Simulation summary

crystal, system, method, remark, total electron-impact ionization cross section at 50 eV [Å²], total electron-impact ionization cross section at 70 eV [Å²], total electron-impact ionization cross section at 100 eV [Å²], total electron-impact ionization cross section at 200 eV [Å²], total electron-impact ionization cross section at 500 eV [Å²], total electron-impact ionization cross section at 1000 eV [Å²]
gaseous SiMe2(NH2), name: amidodimethylsilicon, binary-encounter-Bethe (BEB) theory on Hartree-Fock orbitals with an ωB97M-V threshold, not checked against measurements, 11.5, 12.0, 11.5, 8.92, 5.14, 3.09